Computed values

w-AlN, nearest-neighbor Ti_Al–Si_Al pair, charge -1, spin 3/2, about C1 symmetry, nucleus: Al with 4 N at 1.80 to 1.90 Å, 3.19 Å from the atom with the most spin / r2SCAN on HSE06 geometries / ²⁷Al quadrupolar coupling constant: -5.55 MHz / spin-up minus spin-down electron count in the atom's Voronoi cell: 0.018 electrons